## CsLuCdTe3 (Cmcm), (010) surface
DFT (r2SCAN) results
surface energy per unit area: 0.19 J/m2

## orthorhombic ZnInAlO4 (Cmcm)
DD-r2SCANH with spin-orbit coupling results
calculated band gap: 4.67 eV

## rhombohedral ScIn2Se4 (R-3m)
DFT (r2SCAN) results
density: 4.98 g/cm3
formation energy ΔE_cp relative to the most competing phases: 106 meV atom⁻¹
cohesive energy: 3.74 eV atom⁻¹
density of states at the Fermi level: 0.56 per eV per atom

## monoclinic Pb2MoO5 (C2/m)
DFT (r2SCAN) results
density: 7.01 g/cm3
formation energy ΔE_cp relative to the most competing phases: -4 meV atom⁻¹
cohesive energy: 4.98 eV atom⁻¹
experimental value: density = 7.1 g/cm³ (single crystal)

## Ni5(TeO3)4Br2 (C2/c)
r2SCAN+U+rVV10 results
exfoliation energy (E_exf): 29.0 meV Å⁻²

## CaRhH2 (P4/mmm), (101) surface
RPBE results
remark: on the CaRhH side of (101), next to Rh
RPBE energy of H2 fragments coadsorbed on neighboring sites: -0.82 eV

## monoclinic In5Sn6 (C2/m)
r2SCAN+rVV10 results
B_0: 48 GPa

## monoclinic MgSn(AsO4)2 (C2/m)
DFT (r2SCAN) results
density: 4.75 g/cm3
formation energy ΔE_cp relative to the most competing phases: 31 meV atom⁻¹
cohesive energy: 4.55 eV atom⁻¹

## monoclinic Mo5C2 (C2/c), neutral V_C defect
DFT (r2SCAN) results
net moment change per monovacancy (ΔM_vac): 0.00 μB

## Ba2NbO4 (I4/mmm), (001) surface, slab: large
DFT (r2SCAN) results
fluorine adsorption energy calculated with the r²SCAN functional: -2.794 eV

## Hg7Cd4MoTe8S4 (P1)
r2SCAN+rVV10 results
magnetic moment per atom: 0.00 Bohr magnetons per atom

## orthorhombic UFeGa (Amm2)
DFT (r2SCAN) results
density: 11.66 g/cm3
formation energy ΔE_cp relative to the most competing phases: 123 meV atom⁻¹
cohesive energy: 4.47 eV atom⁻¹
density of states at the Fermi level: 1.06 per eV per atom